First-principles data

With r2SCAN meta-GGA, we obtain for tetragonal Sr2Mg3Au4Al (space group P-4m2, tetragonal) an unscreened Drude plasma energy of 4.42 eV, a minimum principal-axis bare plasma energy ħω_p,min of 3.38 eV, an energy of the lowest plasmon mode of 8.18 eV, a LSPR quality factor −ε′/ε″ (λ = 633 nm) of 1.0, a solar absorptivity of the opaque material of 27 % and a visible transmittance T_vis at a film thickness of 10 nm of 32 %.

With r2SCAN meta-GGA, we obtain for tetragonal In8Ga (space group I4/mmm, tetragonal) an unscreened Drude plasma energy of 9.57 eV, a minimum principal-axis bare plasma energy ħω_p,min of 9.41 eV, an energy of the lowest plasmon mode of 11.28 eV, a LSPR quality factor −ε′/ε″ (λ = 633 nm) of 2.6, a solar absorptivity of the opaque material of 10 % and a visible transmittance T_vis at a film thickness of 10 nm of 13 %.

Calculations on tetragonal Nb2AlSb3 (space group P-4m2, tetragonal) with r2SCAN meta-GGA yield an unscreened Drude plasma energy of 1.81 eV, a minimum principal-axis bare plasma energy ħω_p,min of 1.62 eV, an energy of the lowest plasmon mode of 17.95 eV, a solar absorptivity of the opaque material of 52 %, a visible transmittance T_vis at a film thickness of 10 nm of 21 % and a bandwidth of hyperbolic dispersion of 0.00 eV.

With r2SCAN meta-GGA, we obtain for orthorhombic CaMg3Ga2 (space group Immm, orthorhombic) an unscreened Drude plasma energy of 3.92 eV, a minimum principal-axis bare plasma energy ħω_p,min of 3.18 eV, an energy of the lowest plasmon mode of 12.28 eV, a LSPR quality factor −ε′/ε″ (λ = 633 nm) of 0.20, a solar absorptivity of the opaque material of 38 % and a visible transmittance T_vis at a film thickness of 10 nm of 15 %.

With r2SCAN meta-GGA, we obtain for monoclinic Hf2CuGa2 (space group C2/m, monoclinic) an unscreened Drude plasma energy of 3.53 eV, a minimum principal-axis bare plasma energy ħω_p,min of 3.15 eV, an energy of the lowest plasmon mode of 16.38 eV, a LSPR quality factor −ε′/ε″ (λ = 633 nm) of 0.05, a solar absorptivity of the opaque material of 46 % and a visible transmittance T_vis at a film thickness of 10 nm of 31 %.

Calculations on cubic ZnInGa (space group F-43m, cubic) with r2SCAN meta-GGA yield an unscreened Drude plasma energy of 8.86 eV, an energy of the lowest plasmon mode of 11.98 eV, a LSPR quality factor −ε′/ε″ (λ = 633 nm) of 1.9, a solar absorptivity of the opaque material of 17 %, a visible transmittance T_vis at a film thickness of 10 nm of 15 % and a mean interband ε″ (800–2500 nm) of 37.

Calculations on monoclinic Zr2Ni2Si (space group C2/c, monoclinic) with r2SCAN meta-GGA yield an unscreened Drude plasma energy of 3.00 eV, a minimum principal-axis bare plasma energy ħω_p,min of 2.64 eV, an energy of the lowest plasmon mode of 16.90 eV, a LSPR quality factor −ε′/ε″ (λ = 633 nm) of 0.19, a solar absorptivity of the opaque material of 41 % and a visible transmittance T_vis at a film thickness of 10 nm of 29 %.

Calculations on tetragonal BaCaZn (space group P4/nmm, tetragonal) with r2SCAN+rVV10 yield an unscreened Drude plasma energy of 3.34 eV, a minimum principal-axis bare plasma energy ħω_p,min of 2.71 eV, an energy of the lowest plasmon mode of 8.12 eV, a LSPR quality factor −ε′/ε″ (λ = 633 nm) of 1.0, a solar absorptivity of the opaque material of 37 % and a visible transmittance T_vis at a film thickness of 10 nm of 46 %.

With r2SCAN+rVV10, we obtain for La5CoSb2 (space group Pbam) an unscreened Drude plasma energy of 1.83 eV, a minimum principal-axis bare plasma energy ħω_p,min of 1.25 eV, an energy of the lowest plasmon mode of 11.36 eV, a solar absorptivity of the opaque material of 51 %, a visible transmittance T_vis at a film thickness of 10 nm of 31 % and a bandwidth of hyperbolic dispersion of 0.00 eV.

With r2SCAN meta-GGA, we obtain for tetragonal SrNi4Ge4 (space group I4/m, tetragonal) an unscreened Drude plasma energy of 2.21 eV, a minimum principal-axis bare plasma energy ħω_p,min of 1.98 eV, an energy of the lowest plasmon mode of 14.90 eV, a solar absorptivity of the opaque material of 47 %, a visible transmittance T_vis at a film thickness of 10 nm of 19 % and a bandwidth of hyperbolic dispersion of 0.00 eV.

Calculations on tetragonal Nb4ZnGe (space group P4/mcc, tetragonal) with r2SCAN meta-GGA yield an unscreened Drude plasma energy of 3.51 eV, a minimum principal-axis bare plasma energy ħω_p,min of 3.18 eV, an energy of the lowest plasmon mode of 18.98 eV, a solar absorptivity of the opaque material of 41 %, a visible transmittance T_vis at a film thickness of 10 nm of 18 % and a bandwidth of hyperbolic dispersion of 0.00 eV.

Calculations on tetragonal BaPdZnGa2 (space group I-4m2, tetragonal) with r2SCAN meta-GGA yield an unscreened Drude plasma energy of 4.49 eV, a minimum principal-axis bare plasma energy ħω_p,min of 4.33 eV, an energy of the lowest plasmon mode of 11.39 eV, a LSPR quality factor −ε′/ε″ (λ = 633 nm) of 0.54, a solar absorptivity of the opaque material of 39 % and a visible transmittance T_vis at a film thickness of 10 nm of 32 %.

Calculations on Y2ScSb3 (space group C2/m) with r2SCAN+rVV10 yield an unscreened Drude plasma energy of 2.40 eV, an energy of the lowest plasmon mode of 15.14 eV, a solar absorptivity of the opaque material of 58 %, a visible transmittance T_vis at a film thickness of 10 nm of 33 %, a bandwidth of hyperbolic dispersion of 0.00 eV and a mean interband ε″ (800–2500 nm) of 9.4.

With r2SCAN meta-GGA, we obtain for orthorhombic Sr3Au2Ga9 (space group Immm, orthorhombic) an unscreened Drude plasma energy of 4.09 eV, a minimum principal-axis bare plasma energy ħω_p,min of 3.78 eV, an energy of the lowest plasmon mode of 12.73 eV, a LSPR quality factor −ε′/ε″ (λ = 633 nm) of 0.11, a solar absorptivity of the opaque material of 35 % and a visible transmittance T_vis at a film thickness of 10 nm of 17 %.

With r2SCAN meta-GGA, we obtain for tetragonal TiTa2B2 (space group P4/mbm, tetragonal) an unscreened Drude plasma energy of 4.65 eV, a minimum principal-axis bare plasma energy ħω_p,min of 4.37 eV, an energy of the lowest plasmon mode of 22.46 eV, a solar absorptivity of the opaque material of 45 %, a visible transmittance T_vis at a film thickness of 10 nm of 21 % and a bandwidth of hyperbolic dispersion of 0.00 eV.

With r2SCAN meta-GGA, we obtain for Mg2Pd5Al (space group Pbam) an unscreened Drude plasma energy of 4.52 eV, a minimum principal-axis bare plasma energy ħω_p,min of 4.28 eV, a LSPR quality factor −ε′/ε″ (λ = 633 nm) of 0.71, a solar absorptivity of the opaque material of 35 %, a visible transmittance T_vis at a film thickness of 10 nm of 27 % and a bandwidth of hyperbolic dispersion of 0.00 eV.

With r2SCAN meta-GGA, we obtain for orthorhombic Mg6GaBi (space group Amm2, orthorhombic) an unscreened Drude plasma energy of 5.35 eV, a minimum principal-axis bare plasma energy ħω_p,min of 5.06 eV, an energy of the lowest plasmon mode of 11.72 eV, a LSPR quality factor −ε′/ε″ (λ = 633 nm) of 0.87, a solar absorptivity of the opaque material of 21 % and a visible transmittance T_vis at a film thickness of 10 nm of 14 %.

Calculations on tetragonal La2MgZn4Ga3 (space group P-4m2, tetragonal) with r2SCAN meta-GGA yield an unscreened Drude plasma energy of 4.52 eV, a minimum principal-axis bare plasma energy ħω_p,min of 3.62 eV, an energy of the lowest plasmon mode of 13.11 eV, a solar absorptivity of the opaque material of 41 %, a visible transmittance T_vis at a film thickness of 10 nm of 21 % and a bandwidth of hyperbolic dispersion of 0.00 eV.

Calculations on monoclinic Y6Ge2PTe3 (space group C2/m, monoclinic) with r2SCAN+rVV10 yield an unscreened Drude plasma energy of 3.00 eV, a minimum principal-axis bare plasma energy ħω_p,min of 2.64 eV, an energy of the lowest plasmon mode of 0.79 eV, an interband threshold energy Eib of 0.75 eV, a width of the transparent window on the high-energy side of the plasmon of 0.00 eV and a solar absorptivity of the opaque material of 64 %.

Calculations on cubic NbNi4Cu (space group F-43m, cubic) with r2SCAN meta-GGA yield an unscreened Drude plasma energy of 2.47 eV, an energy of the lowest plasmon mode of 9.60 eV, a LSPR quality factor −ε′/ε″ (λ = 633 nm) of 0.34, a solar absorptivity of the opaque material of 35 %, a visible transmittance T_vis at a film thickness of 10 nm of 20 % and a mean interband ε″ (800–2500 nm) of 71.

With r2SCAN meta-GGA, we obtain for cubic ScCu6Al (space group Pm-3, cubic) an unscreened Drude plasma energy of 4.20 eV, an energy of the lowest plasmon mode of 13.44 eV, a solar absorptivity of the opaque material of 43 %, a visible transmittance T_vis at a film thickness of 10 nm of 18 % and a mean interband ε″ (800–2500 nm) of 23.

With r2SCAN meta-GGA, we obtain for orthorhombic Sc2Zn5Sn (space group Cmcm, orthorhombic) an unscreened Drude plasma energy of 3.27 eV, a minimum principal-axis bare plasma energy ħω_p,min of 1.94 eV, an energy of the lowest plasmon mode of 13.40 eV, a LSPR quality factor −ε′/ε″ (λ = 633 nm) of 0.11, a solar absorptivity of the opaque material of 42 % and a visible transmittance T_vis at a film thickness of 10 nm of 27 %.

With r2SCAN meta-GGA, we obtain for tetragonal Mg2As (space group I4/mmm, tetragonal) an unscreened Drude plasma energy of 2.39 eV, a minimum principal-axis bare plasma energy ħω_p,min of 1.86 eV, an energy of the lowest plasmon mode of 0.64 eV, an interband threshold energy Eib of 1.10 eV, a width of the transparent window on the high-energy side of the plasmon of 0.45 eV and a solar absorptivity of the opaque material of 58 %.

With r2SCAN meta-GGA, we obtain for orthorhombic MgZrPt (space group Pnma, orthorhombic) an unscreened Drude plasma energy of 3.30 eV, a minimum principal-axis bare plasma energy ħω_p,min of 3.11 eV, an energy of the lowest plasmon mode of 14.10 eV, a solar absorptivity of the opaque material of 45 %, a visible transmittance T_vis at a film thickness of 10 nm of 33 % and a bandwidth of hyperbolic dispersion of 0.00 eV.